Calculated properties

AlH$_2$Br/Mo(110); r2SCAN+rVV10//rev-vdW-DF2 (remark: the same calculation in rev-vdW-DF2 missed its lab check; some starts fell apart, so it may be short-lived); ΔE$_{ads}$ (negative for stable adsorption) -3.49 eV; formation energy referenced to solid Al and gas-phase HBr and H$_2$ -3.59 eV
methylated amorphous SiO$_2$ with 2.8 × 10¹⁴ Si-CH$_3$/cm² and 1.4 × 10¹⁴ OH/cm² (SiOCH model), dicarbonyl(cyclopentadienyl)cobalt adsorbed on a full inhibitor layer of bis(dimethylamino)dimethylsilane (bound by SiMe2(NMe2)2 + H* → SiC4H12N* + C2H7N; 0.7 per nm²), 1.45 nm² cell, gas at 10 Pa; transition-state theory on r2SCAN+rVV10 (remark: not checked against measurements; one patch of a glass that a learned potential made; the slab may have a lower form; with estimated vibrations); log10 θ$_{eq}$ of the intact molecule at 250 °C, neglecting reactions -8.6
CH$_2$CH* on Si-terminated TaSi$_2$(10$\bar{1}$2); r2SCAN+rVV10//rev-vdW-DF2 (remark: the same calculation in rev-vdW-DF2 missed its lab check); formation energy with CH$_4$(g) and H$_2$(g) as reference states 1.60 eV
zinc-blende AlAs (space group F-43m), C on Al's site, charge +1; HSE06; d_C–As (4 nearest As) 2.11 Å; harmonic carbon–arsenic stretch constant for the 4 closest arsenic atoms 4.8 eV/Å²